Calculated properties

1. Ir<sub>2</sub>MoTi<sub>3</sub> [#164]: DFT-r2SCAN density 11.57 g/cm3, E<sub>hull</sub> (compound itself excluded from the hull) -57 meV atom⁻¹, E<sub>coh</sub> per atom 6.51 eV atom⁻¹, density of states at the Fermi level 0.19 per eV per atom
2. MoCaO<sub>3</sub> [#62]: r²SCAN+U+rVV10 density 5.14 g/cm3, E<sub>hull</sub> (compound itself excluded from the hull) 6 meV atom⁻¹; vs measured: density 5.171 g/cm³ (perovskite type, X-ray cell volume)
3. CoFe<sub>2</sub> [#63]: DFT-r2SCAN density 8.22 g/cm3, E<sub>hull</sub> (compound itself excluded from the hull) 0 meV atom⁻¹, E<sub>coh</sub> per atom 4.85 eV atom⁻¹, density of states at the Fermi level 0.35 per eV per atom
4. Bi<sub>3</sub>Pb<sub>5</sub> [#140]: r²SCAN+rVV10 density 10.99 g/cm3, E<sub>hull</sub> (compound itself excluded from the hull) 16 meV atom⁻¹, E<sub>coh</sub> per atom 2.88 eV atom⁻¹, density of states at the Fermi level 0.49 per eV per atom
5. Nb2MoO8 [P1]: DFT-r2SCAN density 4.39 g/cm3, E<sub>hull</sub> (compound itself excluded from the hull) 14 meV atom⁻¹, E<sub>coh</sub> per atom 6.33 eV atom⁻¹
6. CrY<sub>2</sub>SbO<sub>7</sub> [#74]: r²SCAN+U density 5.82 g/cm3, E<sub>hull</sub> (compound itself excluded from the hull) -13 meV atom⁻¹
7. Lu2IrIn [P4/mmm]: DFT-r2SCAN density 12.48 g/cm3, E<sub>hull</sub> (compound itself excluded from the hull) 19 meV atom⁻¹, E<sub>coh</sub> per atom 5.34 eV atom⁻¹, density of states at the Fermi level 0.51 per eV per atom
8. BiLiGe<sub>3</sub>Te<sub>5</sub> [#160]: r²SCAN+rVV10 density 6.37 g/cm3, E<sub>hull</sub> (compound itself excluded from the hull) 41 meV atom⁻¹, E<sub>coh</sub> per atom 3.12 eV atom⁻¹